Calculated properties

PdZn<sub>2</sub>Al<sub>6</sub> (#71)
functional: DFT (r2SCAN)
bulk modulus: 93 GPa

BaSrGdSbO<sub>6</sub> (#2)
functional: DFT (r2SCAN)
sizes of spin moments (with spin-orbit coupling, Gd): 6.80 μB

Fr2TlCuBr6 (Fm-3m)
functional: r²SCAN+rVV10
wavelength (dip in reflectance): 570 nm
reflectance (dip in reflectance): 3 %

BiGaO<sub>3</sub> (#161)
functional: r²SCAN shifted to the HSE06 gap + SOC
refractive index at long wavelengths: 2.35
electronic permittivity: 5.50
refractive index at 589 nm: 2.44
birefringence at long wavelengths: 0.063
birefringence at 589 nm: 0.082
Abbe number: 19

CaCo4O8 (C2/m)
functional: hybrid DFT (HSE06)
calculated least direct gap: 1.82 eV

La<sub>2</sub>CuZn (#123)
functional: DFT (r2SCAN)
quadrupole coupling size (Cu): 2.18 MHz
highest NQR line (Cu): 1.09 MHz
field gradient Vzz (Zn): -0.14 ×10²¹ V/m²
field gradient's asymmetry (Zn): 0.00
quadrupole coupling size (Zn): 0.400 MHz
highest NQR line (Zn): 0.120 MHz

LaRhPdIn (P-6m2)
functional: DFT (r2SCAN)
states at the Fermi level: 0.54 per eV per atom

NiAuSe<sub>2</sub> (#194)
functional: DFT (r2SCAN)
formation energy: -0.2 eV/atom

K4ReN3 (C2/c)
functional: DFT (r2SCAN)
energy above hull: 22 meV/atom
cohesive energy: 3.55 eV/atom
density: 3.53 g/cm³
formation energy with spin-orbit coupling: -0.382 eV/atom

CaMnNiGe2 (I-4m2)
functional: DFT (r2SCAN)
plasma frequency: 2.32 eV
rms Fermi velocity: 3.03 ×10⁵ m/s
resistivity times mean free path: 29.4 ×10⁻¹⁶ Ω m²
lowest plasma frequency: 2.03 eV
highest plasma frequency: 2.45 eV
resistivity times mean free path along best axis: 26.2 ×10⁻¹⁶ Ω m²

NiTeSe<sub>2</sub> (#4)
functional: r²SCAN + SOC
r2SCAN gap with the coupling: 0.44 eV

YMgAu2Ga2 (P-3m1)
functional: DFT (r2SCAN)
mean Bader basin volume (Y): 15.9 Å³
mean Bader basin volume (Mg): 6.0 Å³
mean Bader basin volume (Au): 28.6 Å³
mean Bader basin volume (Ga): 18.2 Å³

Sc<sub>5</sub>RuPt<sub>4</sub> (#123)
functional: DFT (r2SCAN)
plasma frequency: 5.79 eV
rms Fermi velocity: 7.07 ×10⁵ m/s
resistivity times mean free path: 11.0 ×10⁻¹⁶ Ω m²
lowest plasma frequency: 5.59 eV
highest plasma frequency: 6.16 eV
resistivity times mean free path along best axis: 10.5 ×10⁻¹⁶ Ω m²

CrMnGaN (P-3m1)
functional: DFT (r2SCAN)
resistivity times mean free path along worst axis: 36.2 ×10⁻¹⁶ Ω m²

Sr<sub>2</sub>PtGa (#160)
functional: r²SCAN+rVV10
shear modulus: 7.7 GPa
Young's modulus: 21.0 GPa
Poisson ratio: 0.37
density: 5.49 g/cm³
hydrostatic bulk modulus: 23.1 GPa
universal anisotropy index: 2.3

SrCaY2S4 (P2/m)
functional: DFT (r2SCAN)
elastic constant (C46): 22.0 GPa

TiSiTe<sub>6</sub> (#12)
functional: r²SCAN+rVV10
electrons per atom (filled shells, Ti 3d): 2.9
band centre from the valence band top (filled shells, Ti 3d): -1.99 eV
electrons per atom (filled shells, Si 3p): 2.5
electrons per atom (filled shells, Te 5s): 1.9
band centre from the valence band top (filled shells, Te 5s): -11.30 eV
electrons per atom (filled shells, Te 5p): 4.1

Ni5Pt3 (Cmmm)
functional: DFT (r2SCAN)
volume: 13 Å³/atom

CuGaW<sub>2</sub>O<sub>8</sub> (#15)
functional: DFT (r2SCAN)
energy above hull: 20 meV/atom
cohesive energy: 5.81 eV/atom
density: 8.12 g/cm³
formation energy with spin-orbit coupling: -2.016 eV/atom

HfIr<sub>2</sub>Zn (#225)
functional: DFT (r2SCAN)
interband ε2 (3 eV): 15
interband ε2 (5 eV): 14

Nb<sub>2</sub>Ru<sub>3</sub>In (#123)
functional: DFT (r2SCAN)
bulk modulus: 215 GPa

Ba<sub>2</sub>CrPaS<sub>6</sub> (#14)
functional: DFT (r2SCAN)
elastic constant (C44): 28.6 GPa
elastic constant (C55): 30.8 GPa
elastic constant (C66): 35.2 GPa
elastic constant (C15): -1.0 GPa
elastic constant (C25): -1.0 GPa
elastic constant (C35): 1.8 GPa

triclinic CsTa₂(P₃O₁₀)(PO₄)₂ (P-1)
functional: DFT (r2SCAN)
mean electron effective mass: 2.10 m_e

ZnMn2O4 (I41/amd)
functional: r²SCAN+U
bulk over shear modulus: 2.46
longitudinal sound speed: 6.80 km/s
transverse sound speed: 3.49 km/s
mean sound speed: 3.91 km/s
Debye temperature: 526 K
minimum lattice thermal conductivity: 1.6 W/(m K)

Zr<sub>6</sub>IrZn (#148)
functional: DFT (r2SCAN)
nearest neighbours (Zr–Zr): 2.70 Å
nearest neighbours (Zr–Ir): 2.82 Å
nearest neighbours (Zr–Zn): 3.02 Å

type-V clathrate Si
functional: DFT (r2SCAN)
hole mass (in the ab plane): 1.9 m_e
hole mass (along c): 0.73 m_e
observed: Si (Fd-3m): hole mass = 0.52 m_e; Si (diamond, Fd-3m): hole mass = 0.52 m_e (300 K)

Zr<sub>2</sub>Rh<sub>5</sub>AlB<sub>2</sub> (#127)
functional: DFT (r2SCAN)
volume: 13 Å³/atom

C<sub>4</sub>HN<sub>7</sub>O<sub>3</sub> (#14)
functional: hybrid DFT (HSE06)
calculated band gap: 3.2 eV

GaCr3Se5 (C2/m)
functional: hybrid DFT (HSE06)
calculated band gap: 0.7 eV

Zr<sub>6</sub>N<sub>5</sub> (#12)
functional: DFT (r2SCAN)
remark: metallic, and in good metals electrons carry most of the heat
electronic thermal conductivity by Wiedemann Franz at 300 K: 17 W/(m K)
bulk over shear modulus: 1.82
longitudinal sound speed: 7.46 km/s
transverse sound speed: 4.20 km/s
mean sound speed: 4.67 km/s
Debye temperature: 589 K
minimum lattice thermal conductivity: 1.6 W/(m K)

CoZnGa4 (Ibam)
functional: DFT (r2SCAN)
field gradient Vzz (Co): -2.27 ×10²¹ V/m²
field gradient's asymmetry (Co): 0.17
quadrupole coupling size (Co): 23.0 MHz
highest NQR line (Co): 4.92 MHz
field gradient Vzz (Zn): 8.84 ×10²¹ V/m²
field gradient's asymmetry (Zn): 0.19

Ce2Ni3OsSi4 (P-4m2)
functional: DFT (r2SCAN)
states at the Fermi level: 0.49 per eV per atom